{"compound": "MnFe2Al", "space_group": "I4/mmm", "method": "DFT (LDA)", "largest atomic spin magnetic moment [Bohr magnetons]": 2.033}
{"compound": "orthorhombic NbMo₃S₈", "space_group": "#25", "method": "r²SCAN+D3(BJ)", "lattice parameter along the a axis [angstrom]": 3.215, "b [angstrom]": 12.16, "c [angstrom]": 5.570, "crystal density [g/cm3]": 4.858, "⟨dNN⟩ [angstrom]": 2.410, "minimum first-shell distance around S [angstrom]": 2.404}
{"compound": "trigonal TiSnS₄", "space_group": "#164", "system": "at 3 GPa", "method": "PBE+D3(BJ)", "lattice parameter along the a axis [angstrom]": 3.491, "c [angstrom]": 10.84, "crystal density [g/cm3]": 4.279, "⟨dNN⟩ [angstrom]": 2.480, "minimum first-shell distance around Sn [angstrom]": 2.526, "distance from tin to the furthest atom in its first coordination sphere [angstrom]": 2.526}
{"compound": "trigonal PdNi", "space_group": "#164", "system": "-2% biaxial strain in the (0001) plane", "method": "DFT-PBEsol", "total magnetic moment per atom [Bohr magnetons per atom]": 0.5}